Crystal & Space group & Case & Theory & Remark & Result \\
\hline
Cd7HgS6Te2 & P3m1 & Cl substituting for S (site 1 of 6), 1 in 18 & HSE06 hybrid DFT & - & calculated energy gap between occupied and unoccupied states 0.000 eV \\
Ti3Cu2 & #139 & - & DFT (PBEsol) & without LO-TO splitting & highest-frequency Γ mode without LO–TO splitting 299 1/cm \\
V2Ru2Ga & #63 & (1 1 0) facet, 8.9 Å film & DFT-LDA & - & electronic DOS in a window of about ±0.2 eV centered on the Fermi energy 0.849 states/eV per atom \\
melilite-type Sr2MnSi2O7 & - & Sr_Mn^{0} center, 48-atom cell & r2SCAN meta-GGA & - & cell spin magnetic moment 15 μB; largest on-site spin moment 4.177 μB \\
K2SCl4Br2 & #87 & (1 0 1) facet, 17.0 Å film & DFT (PBEsol) & - & IP 6.25 eV \\
CsRbCd2P2 & #164 & - & DFT (PBEsol) & - & bulk modulus 32 GPa \\
ordered InAs0.5Sb0.5 & #6 & - & r²SCAN+SOC & - & calculated energy gap between occupied and unoccupied states 0.035 eV \\
BaPd2Cu3 & #191 & V_Cu^{0} center, 36-atom cell & SG4 & - & electronic DOS in a window of about ±0.4 eV centered on the Fermi energy 0.333 states/eV per atom \\
V6RhPt & #200 & Pd_Rh center, 1 in 4 & r2SCAN meta-GGA & - & electronic DOS in a window of about ±0.4 eV centered on the Fermi energy 1.091 states/eV per atom \\
D024 ZrPt3 & #194 & (0001) facet, 20.8 Å film & DFT (PBEsol) & - & work function 5.06 eV \\
Pb3S2Te & C2/m & - & DFT (PBEsol) & doubtful: the gap is so narrow that the bands may be crossed or inverted & calculated band-gap energy 0.06 eV \\
Y3BiC6N12 & #146 & - & HSE06 hybrid DFT & - & average volume per atom 16.6 A^3/atom \\